Within PBEsol on r2SCAN+rVV10 geometries, a perovskite CaTiO$_{3}$ supercell of 8 formula units with 2 Ti replaced by Ga and 1 O removed (cell relaxed to zero stress, most favorable configuration found, in space group Pm, pseudocubic coordinate system with a ≤ b ≤ c) (remark: not checked against measurements) is found to have a site-averaged aa component of the Ca Born effective charge tensor of 2.40 e, a ⟨Z*$_{bb}$⟩ of Ca of 2.41 e, a mean Ca Born charge Z* parallel to the c axis of 2.48 e, a site-averaged aa component of the Ti Born effective charge tensor of 6.47 e, a ⟨Z*$_{bb}$⟩ of Ti of 6.37 e and a mean Ti Born charge Z* parallel to the c axis of 6.95 e. Within PBEsol on r2SCAN+rVV10 geometries, Hf-substituted perovskite CaTiO$_{3}$ (4 Hf on Ti sites per 8 formula units) (single stress-free SQS cell, P1, axes a$_{pc}$ ≤ b$_{pc}$ ≤ c$_{pc}$) (remark: not checked against measurements) is found to have a site-averaged aa component of the Ca Born effective charge tensor of 2.40 e, a ⟨Z*$_{bb}$⟩ of Ca of 2.43 e, a mean Ca Born charge Z* parallel to the c axis of 2.48 e, a site-averaged aa component of the Ti Born effective charge tensor of 5.91 e, a ⟨Z*$_{bb}$⟩ of Ti of 5.98 e and a mean Ti Born charge Z* parallel to the c axis of 5.90 e. Within PBEsol on r2SCAN+rVV10 geometries, Ca-substituted perovskite BaZrO$_{3}$ (6 Ca on Ba sites per 8 formula units) (one quasi-random atomic arrangement, vanishing stress tensor, symmetry P42mc, pseudo-cubic axes a, b, c from shortest to longest) (remark: not checked against measurements) is found to have a site-averaged aa component of the Ca Born effective charge tensor of 2.45 e, a ⟨Z*$_{bb}$⟩ of Ca of 2.51 e, a mean Ca Born charge Z* parallel to the c axis of 2.51 e, a site-averaged aa component of the Ba Born effective charge tensor of 2.74 e, a ⟨Z*$_{bb}$⟩ of Ba of 2.64 e and a mean Ba Born charge Z* parallel to the c axis of 2.64 e. CaHfO$_{3}$ perovskite ((110)-oriented film under +2% biaxial strain, Pnma phase, pseudocubic axes with a ≤ b) was studied in PBEsol on r2SCAN+rVV10 geometries (remark: not checked against measurements), where its site-averaged aa component of the Ca Born effective charge tensor equals 2.45 e, its ⟨Z*$_{bb}$⟩ of Ca equals 2.45 e, its mean Ca Born charge Z* parallel to the c axis equals 2.37 e, its site-averaged aa component of the Hf Born effective charge tensor equals 5.65 e, its ⟨Z*$_{bb}$⟩ of Hf equals 5.65 e and its mean Hf Born charge Z* parallel to the c axis equals 5.53 e.